Formula	Space group	Case	Functional	Remark	Result
CuNiO2	No. 47	1/1 superlattice	r²SCAN	-	electronic density of states near the Fermi level (within about 0.4 eV) 0.464 states/eV per atom; shear modulus (VRH average) 40.38 GPa; polycrystalline Young's modulus (Hill) 112.9 GPa; Poisson's ratio (Voigt–Reuss–Hill average) 0.398; longitudinal wave velocity of the polycrystalline aggregate 6.166 km/s; aggregate shear-wave velocity VS 2.541 km/s
C54 TiSi2	-	-	r2SCAN+D3(BJ)+SOC	-	electronic density of states near the Fermi level (within about 0.4 eV) 0.332 states/eV per atom
Y2Fe2In	Cmmm	-	OFR2	-	electronic density of states near the Fermi level (within about 0.4 eV) 0.900 states/eV per atom
TiCo2CuAl2	No. 38	-	MS-PBEl	-	electronic density of states near the Fermi level (within about 0.4 eV) 0.536 states/eV per atom
NaTiS2	No. 164	-	BLYP	-	electronic density of states near the Fermi level (within about 0.4 eV) 0.590 states/eV per atom
Mg2Y3Al	No. 164	-	MS1	-	electronic density of states near the Fermi level (within about 0.4 eV) 0.768 states/eV per atom
Ir3Sn	Pm-3m	-	r²SCAN	-	electronic density of states near the Fermi level (within about 0.4 eV) 0.960 states/eV per atom
YSiGe	No. 191	4/4 superlattice	HSE12s	-	electronic density of states near the Fermi level (within about 0.4 eV) 0.452 states/eV per atom
HfCu3	No. 221	-	vdW-DF-cx	-	electronic density of states near the Fermi level (within about 0.4 eV) 0.994 states/eV per atom
IrCo4Ni	No. 5	-	GGA-PBEsol	doubtful	electronic density of states near the Fermi level (within about 0.4 eV) 1.375 states/eV per atom
Y2CdZn	No. 51	-	DFT-LDA	-	electronic density of states near the Fermi level (within about 0.4 eV) 0.934 states/eV per atom
Ti2ON	No. 189	1/1 superlattice	GGA-PBEsol	-	electronic density of states near the Fermi level (within about 0.4 eV) 0.537 states/eV per atom